| Crystal | Space group | Case | Theory | Remark | Electron affinity [eV] |
|---|---|---|---|---|---|
| Sn5S7Se3 | Cm | sheet, 1 layer | optB88-vdW | doubtful | 5.62 |